Computed values

Compound  Space group  Functional  Optical dielectric constant (real part, 633 nm)  Imaginary part of the dielectric function at 633 nm
TaNbW2  F-43m  r²SCAN  -2.1  22
orthorhombic Ni7Ge4  Imm2  r²SCAN  -3.5  14
tetragonal SnCo2FeN  P4/mmm  r²SCAN  13  23
La2Pt3Zn  Fmmm  r²SCAN  4.7  14
PdPt4Au4  I4/mmm  r²SCAN  -13  18
cubic cobalt distannide (CoSn2)  Fm-3m  r²SCAN  14  24
cubic Zn3Zr3C  Fd-3m  r²SCAN  0.93  19
tetragonal Cu3PdCa2P4  P-4m2  r²SCAN  -1.4  5.8
SrSnBi  Cm  r2SCAN+rVV10  -1.3  19
tetragonal Sc5NS4  I4/mmm  r²SCAN  -3.3  5.5
hexagonal BiMg15  P-6m2  r²SCAN  -31  15
cubic Zr3AgBa4O12  Im-3m  r²SCAN  1.6  2.5
orthorhombic CrAlPt2O8  Immm  r²SCAN  6.1  2.7
Ba8PdAu4  R-3m  r²SCAN  -6.1  8.2
tetragonal AuRh2Ta  P4/mmm  r²SCAN  24  37
rhombohedral GaZnMgBa  R3m  r²SCAN  -6.9  15
tetragonal Bi4AlSr4  P4_2/nmc  r2SCAN+rVV10  9.8  5.0
orthorhombic Mn5Cr3  Cmmm  r²SCAN  3.1  7.1
tetragonal Al5RhSc  P4/mmm  r²SCAN  2.5  22
tetragonal Al2Ni9Cr  P4/mmm  r²SCAN  -14  30
hexagonal ZnZr2N  P6_3/mmc  r²SCAN  -0.99  18
YCo2Al10  Cmcm  r²SCAN  -0.24  35
rhombohedral Ta4C2N  R-3m  r²SCAN  4.9  22
monoclinic BiAu8Ag2  C2/m  r²SCAN  -14  12
orthorhombic ZnRhDy  Pnma  r²SCAN  -1.4  23
orthorhombic Ru6NiTa5  Immm  r²SCAN  13  31
CaAu2Si  Cmcm  r²SCAN  3.0  13
orthorhombic Al2GaTi3  Cmmm  r²SCAN  1.7  17
La2RhAu3Sn4  P-4m2  r²SCAN  -1.5  18
tetragonal Ag2Ca4O  I4/mmm  r²SCAN  -7.2  7.2
orthorhombic Ga4Au3Ca2  Cmce  r²SCAN  -15  17
hexagonal InAuBa  P-6m2  r²SCAN  -8.1  11